Simulation summary

PET-OMAD-S (machine-learned potential) predicts that Rb2InBiI6 [R3] (at 4 GPa) has an average volume per atom of 36.3 Å3/atom.

r2SCAN+SOC predicts that Zr2WSi2 [P4/mbm] (remark: doubtful: it includes the strain energy of another functional's geometry) has an E_form of -0.78 eV atom⁻¹.